Calculated properties

With TM, we obtain for TiCuPd (P6/mmm) (on the lattice of TiCuAu) a N(E) within ~0.4 eV of E<sub>F</sub> of 1.035 states/eV per atom.
With vdW-DF2, we obtain for orthorhombic Ti2FeIr2PdZnGa (No. 24) (ε_[100] = +1.2%, uniaxial) a N(E) within ~0.4 eV of E<sub>F</sub> of 0.392 states/eV per atom, a spin polarization near the Fermi level of 13.50 % and a maximum atom-resolved spin moment of 0.357 μB.
With r2SCAN+rVV10, we obtain for Nb<sub>2</sub>Sn<sub>3</sub>Te<sub>10</sub> (P-3m1) a N(E) within ~0.4 eV of E<sub>F</sub> of 0.520 states/eV per atom.
With rVV10, we obtain for Mo<sub>2</sub>NbSnS<sub>8</sub> (Amm2) a N(E) within ~0.4 eV of E<sub>F</sub> of 0.463 states/eV per atom.
With HISS, we obtain for In<sub>3</sub>TiSn<sub>2</sub>O<sub>6</sub> (C2/c) a N(E) within ~0.4 eV of E<sub>F</sub> of 0.111 states/eV per atom.
With TPSS, we obtain for La<sub>2</sub>Pt (Pnma) a N(E) within ~0.4 eV of E<sub>F</sub> of 1.012 states/eV per atom.
Calculations on IrGe<sub>4</sub> (P3<sub>1</sub>21) ([11-20] axis strained uniaxially by +2%) with optB86b-vdW yield a N(E) within ~0.4 eV of E<sub>F</sub> of 0.239 states/eV per atom.
With rMS-RPBEl, we obtain for Zr8In4Cd3Ga (I4/mmm) (-1.5% uniaxial strain along [001], other dimensions held) a N(E) within ~0.4 eV of E<sub>F</sub> of 0.705 states/eV per atom.
Calculations on TaWMo<sub>2</sub>Se<sub>8</sub> (P-6m2) (+1.5% (0001) biaxial strain) with DFT-LDA yield a N(E) within ~0.4 eV of E<sub>F</sub> of 0.206 states/eV per atom.
With HSE06 hybrid DFT, we obtain for Nb<sub>6</sub>Cr<sub>5</sub>Ni (Immm) ([001] axis strained uniaxially by -2.4%) a N(E) within ~0.4 eV of E<sub>F</sub> of 0.632 states/eV per atom, a strain energy E<sub>s</sub> of 3.686 meV per atom and an applied uniaxial stress (σ > 0 for tension) of -3.229 GPa.
With OFR2, we obtain for Y4IrTe3 (Cmmm) (P2/m order) (remark: doubtful: a label or description may not fit the structure that was computed) a N(E) within ~0.4 eV of E<sub>F</sub> of 0.645 states/eV per atom.
Calculations on Pb<sub>3</sub>Nb<sub>2</sub>SnO<sub>9</sub> (P-3m1) with HSE06 hybrid DFT yield a N(E) within ~0.4 eV of E<sub>F</sub> of 0.303 states/eV per atom.